With HSE06, we obtain for near-interface N_O in an a-Al2O3/a-InGaZn4O7 stack (at a depth of 6.4 Å in amorphous InGaZn4O7 from interface 1, with 1 Ga, 1 In and 2 Zn nearest neighbors) (remark: one site in one model; a metastable level; includes a wider rearrangement of the stack; not converged with the cell's size; this method missed its lab check; includes rebonding) an energy of the vertical +2 → +3 charge transition level measured from the valence band edge of amorphous InGaZn4O7 of -0.10 eV, an E_rel (q: +2 → +3, after the vertical transition) of 1.31 eV and a configuration coordinate displacement ΔQ for the +3/+2 transition of 10.2 amu^½ Å.